Simulation summary

gaseous Co(CO)2(NO)(PH3), name: dicarbonyl(nitrosyl)(phosphine)cobalt
functional: CCSD(T)//ωB97X-D3(BJ)
remark: not checked against measurements; spin-contaminated
VEA: 0.27 eV

gaseous Co(OAc)3, name: tris(acetato)cobalt
functional: B2GP-PLYP-D3(BJ)//ωB97X-D3(BJ)
remark: not checked against measurements
VEA: 1.12 eV
electron affinity E(optimized neutral) − E(optimized anion): 3.53 eV

gaseous TiCl4(NCMe), name: (acetonitrile)tetrachlorotitanium
functional: CCSD(T)//ωB97X-D3(BJ)
remark: not checked against measurements; a large triples correction
VEA: 1.84 eV
vertical detachment energy of the anion (weakly bound fragments): 3.55 eV